Calculated properties

Formula, Space group, Method, Elastic constant C33 [GPa], Elastic constant C44 [GPa], Poisson's ratio (Hill average), Longitudinal speed of sound in a polycrystal [km/s], Transverse speed of sound in a polycrystal [km/s], Elastic Debye temperature [K]
Cs2KCl3, P-3m1, PBEsol, 22.56, 12.02, 0.295, 2.889, 1.559, 155.1